First-principles data

[LDA] InAl3N2As2 (P3m1), (11-20) surface, 9.1 Å film: CBM depth below vacuum = 4.87 eV
[HSE06] strontium zinc oxide (P3_121), (10-10)-oriented surface, 16.3 Å thick film: CBM depth below vacuum = 1.73 eV
[SCAN] PbSnTe2 (R-3m), (11-20) surface, 4.5 Å film: CBM depth below vacuum = 3.68 eV
[HSE06] Pb3Sn2SeTe4 (I4/mmm), (100) surface, 8.9 Å film: CBM depth below vacuum = 3.80 eV
[r2SCAN+D3(BJ)] LiO2Cl (P42/ncm), sheet, 2 layers: CBM depth below vacuum = 1.97 eV
[HISS] In2Ga3N3As2 (Cm), (010) surface, 3.6 Å film: CBM depth below vacuum = 3.16 eV
[r2SCAN] Cs2HfCl4Br2 (C2/m), (100)-oriented surface, 12.7 Å thick film: CBM depth below vacuum = 2.16 eV
[PBEsol] MgBe2Zn2S5 (R3m), (11-20) surface, 3.7 Å film: CBM depth below vacuum = 3.17 eV